{"formula": "tetragonal Ca2Rh5ZnP2", "sg": "P4/mbm, #127", "xc": "DFT (r2SCAN)", "formation energy from the elements [eV per atom]": -0.82}
{"formula": "triclinic C14H8CuN6O2", "sg": "P-1, #2", "xc": "r²SCAN+rVV10", "elastic modulus c24 [GPa]": 1.9, "elastic modulus c25 [GPa]": -0.4, "elastic modulus c26 [GPa]": -8.6, "elastic modulus c34 [GPa]": -0.3, "elastic modulus c35 [GPa]": -5.2, "elastic modulus c36 [GPa]": 0.3}
{"formula": "trigonal LaYRu2Ga2", "sg": "P-3m1, #164", "xc": "DFT (r2SCAN)", "average volume of lanthanum atoms by Bader partitioning [Å³]": 22.4, "average volume of yttrium atoms by Bader partitioning [Å³]": 15.2, "average volume of ruthenium atoms by Bader partitioning [Å³]": 25.5, "average volume of gallium atoms by Bader partitioning [Å³]": 18.5}
{"formula": "monoclinic LaYC4", "sg": "C2/m, #12", "xc": "DFT (r2SCAN)", "formation energy from the elements [eV per atom]": -0.33}
{"formula": "monoclinic Tl3CrF6", "sg": "P21/c, #14", "xc": "r²SCAN+U shifted to the HSE06 gap", "refractive index along the b axis at 589 nm": 1.82, "refractive index (589 nm, 49° from c)": 1.85, "refractive index at 589 nm in a direction 17° from the a axis": 1.87}
{"formula": "RbLa(SO4)2", "sg": "P2/c", "xc": "r²SCAN shifted to the HSE06 gap", "refractive index in the long-wavelength limit": 1.57, "electronic dielectric constant": 2.48, "index of refraction at 589 nm": 1.59, "optical birefringence (λ → ∞)": 0.034, "birefringence value (Δn) at λ = 589 nm": 0.035, "constringence": 82}
{"formula": "monoclinic RbPb2MoF8", "sg": "P2/m, #10", "xc": "r²SCAN+U", "Rb 4p orbital occupancy per atom": 6.0, "centroid of the occupied Rb 4p PDOS (E_VBM = 0) [eV]": -8.76, "Pb 6s orbital occupancy per atom": 1.9, "centroid of the occupied Pb 6s PDOS (E_VBM = 0) [eV]": -5.72, "Pb 6p orbital occupancy per atom": 0.7, "centroid of the occupied Pb 6p PDOS (E_VBM = 0) [eV]": -4.41}
{"formula": "tetragonal Mg2MoPt9", "sg": "P4/mmm, #123", "xc": "DFT (r2SCAN)", "spontaneous magnetization [T]": 0.020, "spin polarization at the Fermi level [%]": 7}
{"formula": "hexagonal V3InSb5", "sg": "P6/mmm, #191", "xc": "r²SCAN+rVV10", "V-site Vzz [×10²¹ V/m²]": -6.20, "vanadium electric field gradient (EFG) asymmetry parameter": 0.72, "magnitude of the V quadrupole coupling constant [MHz]": 7.79, "position of the highest-frequency peak in the vanadium NQR spectrum [MHz]": 1.58, "In-site Vzz [×10²¹ V/m²]": -3.57, "indium electric field gradient (EFG) asymmetry parameter": 0.53}
{"formula": "Cu2SnTe3", "sg": "Imm2", "xc": "r²SCAN+rVV10", "solar-weighted absorptance of an optically thick sample [%]": 63, "light transmittance τv of a 10 nm layer [%]": 43, "spectral width of the hyperbolic regime [eV]": 0.00, "average imaginary part of the interband relative permittivity (800–2500 nm)": 11}
{"formula": "monoclinic cupric selenite", "sg": "C2/m, #12", "xc": "r²SCAN+rVV10 shifted to the HSE06 gap", "threshold energy for direct absorption of 1 per micrometer [eV]": 3.37, "calculated absorption threshold measured from the band-gap energy [eV]": 0.10, "threshold energy for direct absorption of 10 per micrometer [eV]": 3.52, "direct contribution to the absorption coefficient at 589 nm [per μm]": 0.00, "ideal solar cell efficiency η (thickness L = 0.5 μm, direct absorption) [%]": 1.8}
{"formula": "tetragonal Ni5ZnAl2", "sg": "I4/mmm, #139", "xc": "DFT (r2SCAN)", "imaginary part of the dielectric constant due to interband transitions at 3 eV": 7.6, "imaginary part of the dielectric constant due to interband transitions at 5 eV": 10}
{"formula": "Cs2KPuO5", "sg": "Immm", "xc": "r²SCAN+U", "total magnetic moment per atom [μB per atom]": 0.00}
{"formula": "ZrAs2O7", "sg": "P21/c", "xc": "DFT (r2SCAN)", "shortest As–O bond length [Å]": 1.66, "shortest Zr–O bond length [Å]": 2.06}
{"formula": "tetragonal Y2NbPt4Ge3", "sg": "P-4m2, #115", "xc": "DFT (r2SCAN)", "abs. cross section per particle volume (small sphere in water, 400–700 nm) [μm²/μm³]": 12, "abs. cross section per particle volume (small sphere in water, 700–1350 nm) [μm²/μm³]": 5.8}
{"formula": "monoclinic Mg7Pd2Ga2", "sg": "C2/m, #12", "xc": "DFT (r2SCAN)", "formation energy from the elements [eV per atom]": -0.38}